In experiments on Cu (Fm-3m), the C44 is 75.3 GPa (fcc, single crystal, 298 K) and the C66 is 75.2 GPa (single crystal). PBE predicts that fcc Cu has a C$_{33}$ of 177 GPa, a C$_{44}$ of 79.1 GPa and a C$_{66}$ of 79.1 GPa.